* Hf2Nb2Zn (I4/mmm), (110) surface, 4.7 Å film: HSEsol calculated band gap 0.0 eV
* wolframite-type gallium niobate: GGA-PBEsol electron effective mass 1.05 electron masses
* hexagonal Mo2STe3 (No. 187), Nb-for-Mo substitution (site 1 of 3), 1 in 12: r²SCAN (remark: doubtful) net spin moment of the cell 0.154 μB, largest spin moment on one atom 0.054 μB
* Hf2TiCN2 (P-3m1), neutral N-on-C antisite, 24-atom cell, from the pure elements: PET-MAD-S 1.6 (machine-learned potential) formation energy -1.6 eV